Calculated properties

We ran hybrid DFT (HSE06) on Al2O4Sn [R3, no. 146] and found that its mean atomic volume is 15.0 Å3/atom.

We ran hybrid DFT (HSE06) on Br2O5Si3 [I-4, no. 82] and found that its calculated Eg^dir is 6.43 eV.

When MoReSi3 [P4/nmm, no. 129] is calculated with DFT (r2SCAN), the ΔEf is -0.36 eV per atom.

When KPtSb [P63/mmc, no. 194] is calculated with r²SCAN+rVV10, the ΔEf is -0.41 eV per atom.

We ran VASP (PBE) on ZrN on 1.8 nm HfO2 and 0.7 nm SiO2, cap plane with 1 Zr, oxygen plane with 3 vacant, contact plane with 4 vacant and found that its gate-source threshold voltage is 0.0149 V, its log10 gate leakage is -2.66 A/cm², its channel carrier density ns is 10.8 10¹²/cm² and its effective WF is 4.22 eV.

When Pd2PtSc3Sm3 [P-62m, no. 189] (species: O2) is calculated with DFT (r2SCAN), the energy liberated on incorporation of O2 is 12.92 eV per molecule and the O2 uptake by weight in the first reaction step is 1.6 %.

We ran DFT (r2SCAN) on AcGa3Pd [Cmcm, no. 63] and found that its mean atomic volume is 20.8 Å3/atom.

We ran DFT (r2SCAN) on RaNiSi [Pnma] and found that its mean atomic volume is 26.2 Å3/atom.

We ran DFT (r2SCAN) on the (100) surface of niobium nitride [Fm-3m, no. 225] and found that its specific surface energy is 1.22 J m-2.

When cadmium selenate [I41/a, no. 88] is calculated with DFT (r2SCAN), the ρ is 5.89 g/cc, the E_compound − E_competing phases is 13 meV/atom and the cohesive energy (E_coh) is 3.47 eV per atom.

When Mn⁴⁺-doped Rb2GeF6 at 7 GPa is calculated with our DFT code and PySCF (periodic CASCI), the E(²E_g) is 1.797 eV, the Stokes shift of the ⁴T_2 state is 0.405 eV and the optical emission energy is 1.797 eV.

When Ir2PRh3Sn2 [I4mm, no. 107] is calculated with DFT (r2SCAN), the ΔEf is -0.09 eV per atom.

We ran DFT (r2SCAN) on sodalite-type Mg4N12P6S and found that its bulk elastic modulus is 153 GPa.

When Ca4Pt7Si3Y6 [Amm2, no. 38] is calculated with r²SCAN+rVV10, the ρ is 8.00 g/cc, the E_compound − E_competing phases is 79 meV/atom, the cohesive energy (E_coh) is 5.65 eV per atom and the density of states at the Fermi level is 0.44 per eV per atom.

When Ag2ZnSnS4 [I-4] is calculated with r²SCAN+rVV10, the ΔEf is -0.48 eV per atom.

When the (0001) surface of AcLaTh4 [P-3m1, no. 164] is calculated with r²SCAN+rVV10, the specific surface energy is 0.82 J m-2.

When Zn-ZIF (2-Cl, 4-N, 5-N) is calculated with our DFT code (rVV10), the bulk modulus is 9.91 GPa, the static relative permittivity is 2.21 and the ρ is 1.07 g/cc.

When Ba2BrCuO2 [R-3m, no. 166] is calculated with hybrid DFT (HSE06), the calculated energy gap is 3.82 eV.

When a crystal of SnSe grown at anion share 1 and a temperature of 320 °C, with potassium doping of 10^15.3 per cm³ is calculated with HSE (33% exact exchange) defect energies in mass action (remark: an upper limit), the log10 of the compensating charge density in e/cm³ is 12.

We ran DFT (r2SCAN) on NiScZr [Fmmm, no. 69] and found that its mean atomic volume is 18.4 Å3/atom.

When cesium hexabromoselenate [Fm-3m, no. 225] is calculated with DD-r²SCANH with spin-orbit coupling, the DD-r²SCANH Eg(min. direct) − Eg(fundamental) is 0.24 eV.

We ran DFT (r2SCAN) on CaGe2La2Pt [Pnma, no. 62] and found that its ΔEf is -0.99 eV per atom.

We ran DFT (r2SCAN) on RhSi3Tm [P4/nmm, no. 129] and found that its ΔEf is -0.64 eV per atom.

When Ca3Si4 [P21/m, no. 11] is calculated with DFT (r2SCAN), the ρ is 2.44 g/cc, the E_compound − E_competing phases is 18 meV/atom, the cohesive energy (E_coh) is 4.08 eV per atom and the density of states at the Fermi level is 0.29 per eV per atom.